Simulation summary

At the PBEsol level, ordered Ba$_{0.5}$Sr$_{0.5}$RuO$_3$ in Amm2, #38 (+0.5% biaxial strain in the (010) plane) shows an atomic volume of 12.5 A^3/atom. According to PBE, AuAg3 in R-3m has a near-Fermi-level density of states (DOS, window half-width ≈ 0.2 eV) of 0.268 states/eV per atom and a mean Fermi velocity ⟨v$_F$⟩ of 13.05 10⁵ m/s. According to TPSS, ordered Mg$_{0.5}$Zn$_{0.5}$SiN$_2$ in Pc, #7 (+2.4% uniaxial strain along [010]) has an average electron effective mass of 0.32 m_e. According to SevenNet-0 (machine-learned potential), ordered WGe$_{0.5}$Si$_{1.5}$ in Cmmm, #65 (-3% uniaxial strain along [100]) has a strain energy E$_s$ of 5.210 meV/atom and a uniaxial tensile stress (negative in compression) of -3.982 GPa. At the BLYP level, HfZrO4 in P21/c shows a calculated lowest direct band-gap energy E$_{dir}$ of 3.471 eV. At the PET-OMAD-S (machine-learned potential) level, ordered RbCuSe$_{0.5}$Te$_{0.5}$ in P4mm, #99 (remark: without LO-TO splitting) shows a highest Γ-point phonon frequency of 148 cm⁻¹. According to PBE, Co4GeSi3 in R3 (-1% uniaxial strain along [11-20]) has an atomic volume of 11.3 A^3/atom. According to HSE06, NaCoZr$_2$Cl$_{11}$ in C2/m, #12 has a maximum spin magnetic moment on a single atom of 2.717 μB.